First-principles data

- Al2SiO5 in Cmcm: DFT-r2SCAN energy difference ΔE with respect to the P-1 phase 110.8 meV atom⁻¹